crystal & symmetry & case & method & remark & result & experimental value \\
\hline
Cs3RbPt2Cl12 & P-4m2 & +6.75% shear strain between [001] and [100] & PBE & - & strain-induced change in total energy 2.488 meV/atom; σ$_{shear}$ 0.365 GPa & - \\
tetragonal K$_{2}$SnCl$_{6}$ & - & - & rSCAN & doubtful & harmonic average of the effective mass of holes over crystal directions 1.569 m0 & - \\
ordered Hf$_{0.5}$Ti$_{0.5}$O$_{2}$ & P$\bar{4}$m2 & at 6 GPa & PBEsol & doubtful & m$_{e}$* 1.00 m0 & - \\
TaSnS4 & - & sheet, +1.2% biaxial strain in its plane & LDA & - & electron work function 5.8 eV & - \\
TiVO$_{3}$ & R3c & - & PET-OMat-S+D3(BJ) (machine-learned potential) & - & mean atomic volume 11 Å^3/atom & - \\
ordered Sn$_{0.5}$Si$_{1.5}$GeC & Pm & - & r2SCAN & - & E$_{form}$ 0.2 eV per atom & - \\
Cd$_{2}$ZnSeTe$_{2}$ & P3m1 & - & Stillinger-Weber (force field) & - & lowest optical phonon frequency at Γ (imaginary shown as negative) 48.62 cm⁻¹ & - \\
InAl$_{5}$N$_{5}$P & P3m1 & - & PBEsol & - & ρ 3.868 g/cm^3; average nearest-neighbor distance 1.932 Å; unit cell dimension a 3.275 Å; c lattice constant 16.22 Å; average of the 3 shortest interatomic distances from the P site 2.228 Å & - \\
Nb$_{2}$AgCu$_{3}$ & P3m1 & - & r2SCAN & - & DOS within ~0.2 eV of E$_{F}$ 0.616 states/eV per atom & - \\
SrTiNi$_{2}$Bi$_{2}$ & R3m & +0.8% biaxial strain in the (0001) plane & PBEsol & - & strain-induced change in total energy 1.009 meV/atom; avg. in-plane stress (+ = tension) 1.115 GPa & - \\
LaAlO3 & I4/mcm & +1% biaxial strain in the (001) plane & PET-MAD-S 1.6+D3(BJ) (machine-learned potential) & - & strain-induced change in total energy 2.508 meV/atom; avg. in-plane stress (+ = tension) 3.684 GPa & - \\
ordered Zr$_{0.5}$Ti$_{0.5}$O$_{2}$ & P$\bar{4}$m2 & at 5 GPa & TPSS & doubtful & harmonic average of the effective mass of holes over crystal directions 1.132 m0 & - \\
BiSbS$_{3}$ & Immm & - & MS2 & doubtful: it includes the strain energy of another functional's geometry & E$_{form}$ 0.0 eV per atom & - \\
ordered In$_{0.5}$Al$_{1.5}$O$_{3}$ & R3 & - & GW (G0W0@PBEsol) & - & calculated direct gap E$_{g}$,dir 5.927 eV & - \\
NbZrV$_{2}$Si$_{4}$ & Pmm2 & - & PBEsol & - & DOS within ~0.2 eV of E$_{F}$ 0.702 states/eV per atom & - \\
ordered Ta$_{0.5}$Nb$_{0.5}$Co$_{3}$ & P4/mmm & +2.4% uniaxial strain along [001] & MACE-MPA-0 (machine-learned potential) & - & mean atomic volume 12 Å^3/atom & - \\
LiLaPbP$_{2}$ & Pmmm & - & PBE & - & mean atomic volume 22 Å^3/atom & - \\
chalcopyrite BeSnAs$_{2}$ & - & +1% uniaxial strain along [110] & r2SCAN & - & mean atomic volume 22 Å^3/atom & - \\
Na$_{2}$ZnGeO$_{4}$ & Pmm2 & - & PBE & - & calculated electronic band gap 0.0 eV & - \\
InS & - & two-dimensional structure, +1.2% uniaxial strain along a shortest lattice vector & PBEsol & doubtful & harmonic average of the effective mass of holes over crystal directions 3.981 m0 & - \\
BeZn$_{3}$S$_{4}$ & P3m1 & -1% biaxial strain in the (11-20) plane & PBEsol & - & calculated electronic band gap 2.6 eV & - \\
BiFeO$_{3}$ & R3c & +1% biaxial strain in the (10-10) plane & PBEsol & - & DOS within ~0.2 eV of E$_{F}$ 0.641 states/eV per atom; spin polarisation in the vicinity of the Fermi level -63.69 %; highest spin moment of any atom 2.407 Bohr magnetons & unstrained BiFeO3 (R3c): ordered moment = 3.75 μB (for Fe) \\
TiNbMoAl & F-43m & - & PET-OMat-S (machine-learned potential) & - & E$_{form}$ -0.2 eV per atom & - \\
VWN2 & Pmm2 & at 5 GPa & PBE & - & DOS within ~0.2 eV of E$_{F}$ 0.466 states/eV per atom; average Fermi velocity 4.076 10⁵ m/s & - \\